DFT-r2SCAN predicts that Cu on the Si site at the (110) twin boundary in MnP-type NiSi (one solute atom per 0.68 nm²) (remark: not checked against measurements) has a ΔE_seg for the lowest-energy segregation site, bulk NiSi substitutional reference (negative = attractive) of -0.66 eV.